First-principles data

Ta-doped 2H-WSe2 (P63/mmc) with 4.17% of W sites substituted (6.7×10²⁰ cm⁻³), regular array of neutral impurities in a bulk layered crystal clamped at its undoped r2SCAN+rVV10 lattice by r2SCAN on r2SCAN+rVV10 geometries (remark: the same calculation in HSE06 missed its lab check) → change from spin-orbit coupling in the optical effective mass (undoped host with as many holes in rigid bands) -11 %
NZr (space group No. 225), sheared along [110] on (001), cell otherwise free to relax by GGA-PBEsol → true shear stress (at 1.4% shear strain) 1.73 GPa, true shear stress (at 3.5% shear strain) 4.33 GPa, true shear stress (at 7% shear strain) 8.76 GPa, true shear stress (at 10.5% shear strain) 13.5 GPa, true shear stress (at 14% shear strain) 18.0 GPa, true shear stress (at 17.5% shear strain) 22.2 GPa